DFT results

1. rhombohedral Na2TlInF6 [R3, no. 146]: HSE06 computed electronic band gap 5.24 eV